First-principles data

In2Au3Ag6 (space group #12)
functional: DFT (r2SCAN)
nearest-neighbour spacing d(Ag–Ag): 2.86 angstrom
shortest Au–In distance: 2.92 angstrom